[HSE] Ba4GeTe2 (Cmcm): computed least direct gap = 0.61 eV